DFT results

Within DFT (r2SCAN), monoclinic CoNi2 (space group C2/c, No. 15) is found to have a net magnetization of 1.10 μB/atom.